Simulation summary

According to harmonic transition-state theory on rev-vdW-DF2, the loss of one F atom from adsorbed IrF$_6$ to the Ir(111) surface, leaving IrF$_5$* and F*, at a NH precoverage of 3.9 per nm² (lateral cell area: 1.03 nm²) (remark: this method missed its lab check on clean surfaces' barriers; the layer has a lower arrangement that the search missed; the barrier may be far too high, as the path may not begin at the reactant's lowest pose; the search may have missed a lower arrangement of the layer; may be too fast, as any rise to the separated fragments isn't counted) has a log10 k$_f$(200 °C) in s⁻¹ of 8.0, a log10 k$_f$(300 °C) in s⁻¹ of 8.8, a log10 k$_f$(400 °C) in s⁻¹ of 9.3 and a log10 of the probability of reaction per impinging gas molecule at 300 °C, provided the layer does not block it of 0.0.
At the LAK ΔSCF on r2SCAN geometries level, a Hf atom (bonded to 8 O at 2.07 to 2.42 Å; 3.3 Å into the amorphous HfO2 from the electrode's outer plane) in a stack of amorphous HfO2 between TiN(001) electrodes with 5.2 more O per nm² (remark: atoms' shifts narrowly missed their lab check; one small model of the interface; the stack has a lower, rebuilt form; the oxide's binding energies are probably too high) shows a Fermi-referenced Hf 4f binding energy of the solid minus the vacuum-referenced value for HfF$_4$ gas of -8.04 eV.
According to optB88-vdW//rev-vdW-DF2, N$_2$H$_4$* → 2 NH$_2$* on Ru(0001) (remark: not checked against measurements) has a reaction energy E$_{rxn}$, non-interacting separate adsorbates of -1.67 eV.
At the r2SCAN level, a Zn atom (neighbours O at 1.93, 1.98, 2.00 and 2.02 Å; nearest metal In at 2.99 Å; 2.81 Å from the defect) at interstitial H (charge +1; as a hydroxyl; nearest metals Zn at 2.6 Å, In at 2.6 Å, In at 2.8 Å, Zn at 2.8 Å and Ga at 3.0 Å) in amorphous In-Ga-Zn-O (In:Ga:Zn = 1:1:2) (remark: not checked against measurements; a learned potential made the glass; without the cell's charged background, about 0.2 eV higher per unit of positive charge; with the core hole its sign may differ) shows an initial-state contribution to the Zn 1s binding energy shift from the average over Zn atoms in the defect-free film of 0.14 eV and an initial-state Zn 1s core-level binding energy shift relative to the same atom in the defect-free structure of 0.39 eV.
At the r2SCAN level, CrB-type BMo (remark: not checked against measurements) shows a fraction of the Fermi surface area on open sheets of 94 % and a contribution of closed electron sheets to the total Fermi surface area of 6 %.
According to PBE0-D3(BJ)//ωB97X-D3(BJ), the dissociation of Sb(CF$_3$)Cl$_2$ into Sb(CF$_3$)Cl and Cl in the gas phase (remark: not checked against measurements) has a bond cleavage energy at 0 K of 3.34 eV.
At the HSE06//r2SCAN+rVV10 level, the removal of one surface atom as H2O(g) on rearranged form of bare β-Ga2O3(010), after adsorbing 15.3 HF per nm² (1.37 nm² cell) (remark: not checked against measurements; a rebuilt layer, which a real surface needn't reach; an upper bound) shows a removal energy at the easiest site found, with any ligands taken from the surface of 0.66 eV.
At the transition-state theory on r2SCAN+rVV10 level, bis(cyclopentadienyl)cobalt adsorbed on a-SiO$_2$ with an OH site density of 4.1 sites/nm² (A = 1.45 nm², P = 10 Pa) (remark: not checked against measurements; one patch of a glass that a learned potential made; the slab has a lower form) shows a log10(equilibrium coverage) of the molecularly adsorbed species at 250 °C, as a fraction of sites and with reactions neglected of -5.3.
At the DLPNO-CCSD(T)/CBS//B3LYP-D4 plus ωB97M-V/SMD solvation level, the aqueous cleavage of the Ge-Ge bond of GeH3-GeH3 (a cluster model of germanium) by HF (3 further explicit waters, etchant at 1 mol/L, direct path with no adduct) (remark: this method missed its lab check; the change with temperature is unreliable; ωB97M-V's barriers for Ge and SiGe are far above those from measured etch rates) shows a decadic logarithm of the Eyring–Polanyi rate per bond in s⁻¹ at 80 °C with etchant at 1 mol dm⁻³ of -13.7.
According to r2SCAN ΔSCF on r2SCAN+rVV10 geometries, a C atom (in C8H11O2Si; bonded to 2 C and Si) of the adsorbed product of the step O-H* + SiPh(OMe)3 → O-SiPh(OMe)2* + MeOH on hydroxylated α-Al2O3(0001), with 15.3 bridging OH per nm² (coverage 0.73 per nm²) (remark: its lab check passed, but had no case like this; the product may have lower forms) has a C 1s BE (vs. E$_{vac}$ of the adsorbate-free surface, one-point calibration to experiment) of 288.79 eV.
At the rev-vdW-DF2 level, the band of the O-H stretch of hydrogen-bonded OH bonded to two Hf (2 modes per cell) at the reacting site before the step O-H* + WF6 → O-WF5* + HF on HfO$_2$(-111) (monoclinic, hydroxylated, terminal OH 2.3/nm², bridging OH 2.3/nm²) (A$_{cell}$ = 1.3 nm²) shows an average interatomic distance in the bonds that stretch of 1.012 Å.
According to PBEsol on r2SCAN+rVV10 geometries, a polar o-phase (Pca21) ZrO$_2$ (011) film with 8 layers of metal ions and vacuum on both sides (bulk P along [001], NH$_3$ surface density of 3 per 38 Å² on each of the two faces) (remark: not checked against measurements; includes the effect of the field from its faces' net charge; it may have no barrier to the lower form; rough, as the bare film leaves this phase; only metastable) has a mean NH$_3$ uptake energy per molecule, relative to the adsorbate-free film (negative if downhill) of -0.631 eV.
According to ωB97M-V//ωB97X-D3(BJ), gaseous CuI2 (name: copper diiodide) (remark: not checked against measurements; the double hybrid and the other functionals disagree; probably a little low, as the bonds to iodine come out too short) has an EA (vertical) of 4.13 eV and a vertical electron detachment energy of the anion of 4.25 eV.
According to r2SCAN+rVV10//rev-vdW-DF2, Si$_3$H$_8$* → SiH$_3$SiH$_2$* + SiH$_3$* on the Si-terminated ZrSi$_2$(021) surface (c < a < b) (remark: the same calculation in rev-vdW-DF2 missed its lab check; the saddle is mainly another motion than the bond's breaking) has an apparent activation barrier, referenced to the gas-phase reactant of -0.70 eV.
According to r2SCAN+rVV10 with PBEsol's Born charges and ε∞, a (110) superlattice of rock-salt MgO and BeO (3 and 1 cation planes in turn, stress-free, space group Pm, pseudocubic axes a ≤ b, single domain at 0 K and fixed strain) (remark: not checked against measurements; r2SCAN+rVV10 misses the rise in permittivity seen in real (Be,Mg)O films) has a minimum eigenvalue of the total (electronic + ionic) dielectric tensor of 8.09, a middle eigenvalue of the static dielectric tensor of 8.59 and a largest principal static dielectric constant of 10.4.
At the DD-RSH-CAM level, a silicon dopant on a fluorine site ($\mathrm{Si_{F}}$) in cubic CaF$_2$ shows a d$_{min}$(Si–Ca), q = -3 of 2.65 Å and a Si off-site displacement, q = -3 of 1.03 Å.
At the LAK with a full core hole on r2SCAN geometries level, an O atom (neighbours Ga at 1.86 Å (which has 5 O), Ga at 1.88 Å (4 O), Zn at 2.13 Å (5 O)) in amorphous In-Ga-Zn-O (In:Ga:Zn = 2:2:1) (defect-free, melt-quenched sample 2, broadened by 1 eV, energy scale aligned to the experimental peak of ZnO) (remark: not checked against measurements; a learned potential made the glass) shows a cross section at the 1st of 4 maxima in the O K-edge NEXAFS spectrum of 0.84 Mb, an O K-edge XAS peak cross-section (peak 2 of 4) of 1.14 Mb, an O K-edge absorption cross section at the 3rd of 4 peaks of 0.86 Mb and an O K-edge XAS intensity at the top of peak 4 of 4 (as a cross section) of 0.38 Mb.
At the scalar-relativistic r2SCAN level, an isolated pair of neutral Co and Os atoms (lowest electronic state found, classical scattering by the repulsive part of the potential, Os striking Co at rest, by laboratory energy) (remark: not checked against measurements) shows a stopping cross section due to elastic nuclear collisions at 423 eV of 606 eV Å², a stopping cross section due to elastic nuclear collisions at 1268 eV of 1210 eV Å², a stopping cross section due to elastic nuclear collisions at 4228 eV of 2390 eV Å² and a stopping cross section due to elastic nuclear collisions at 12684 eV of 4040 eV Å².
According to r2SCAN+rVV10, Ta/AlN(10-10) (single adatom, bare surface) (remark: this method missed its lab check on barriers; assumes that the spin changes freely along the path) has an E$_d$ (hopping, easiest direction) of 0.705 eV and a second-lowest directional hopping barrier for surface diffusion of 2.976 eV.
According to HSE06 on r2SCAN+rVV10 geometries, polar orthorhombic (Pca21) Hf0.5Zr0.5O2 with Ca on 3.12% of the cation sites and compensating vacancies on 1.56% of the O sites (clamped to the polar phase's (001) plane at +3% biaxial strain, in its own lowest orientation, one quasi-random Zr16Hf15CaO63 cell) (remark: not checked against measurements) has a calculated energy gap (counting any defect levels) of 5.16 eV.
According to r2SCAN+rVV10, the etch step (*Ge)2(*SiH)GeH + CF3(g) → (*Ge)2(*SiH)Ge• + CHF3(g) (CF3• taking H) on Si$_{0.5}$Ge$_{0.5}$(100)-(2×1) surface, each dimer atom capped by one H (A = 1.22 nm² per surface cell) (remark: this method missed its lab check on barriers; no saddle was found; one random arrangement of the alloy; semilocal DFT tends to lower or remove radicals' barriers; the barrier from the intact adsorbed state is unknown) has an activation energy from the initial state of 0.00 eV and an overall activation barrier including product desorption (maximum energy increase from any state to a subsequent one) of 0.18 eV.
At the ωB97M-V//ωB97X-D3(BJ) level, electron-impact dissociative attachment of CaBr$_2$ gas forming CaBr and Br⁻ (remark: not checked against measurements) shows a 0 K thermochemical threshold energy of 1.14 eV.
According to ωB97M-V//ωB97X-D3(BJ), the gas-phase silylation WH2Cp2 + Si2H6 → WH(SiH3)Cp2 + SiH4 (remark: not checked against measurements) has a ΔH of reaction at 298 K of -38.5 kJ/mol, a ΔG of reaction at 100 °C and 1 bar of -31.3 kJ/mol, a ΔG of reaction at 200 °C and 1 bar of -29.0 kJ/mol, a ΔG of reaction at 300 °C and 1 bar of -26.5 kJ/mol and a ΔG of reaction at 400 °C and 1 bar of -24.0 kJ/mol.
At the r2SCAN level, an O atom (bonded to 1 In, 2 Ga and 1 Zn at 1.89 to 2.39 Å) in amorphous In-Ga-Zn-O (In:Ga:Zn = 1:3:2) (pristine structure from quench run 4) (remark: such values missed their lab check; a learned potential made the glass) shows a nuclear quadrupole coupling constant C_Q of ¹⁷O of -1.82 MHz and an EFG asymmetry parameter η of 0.83.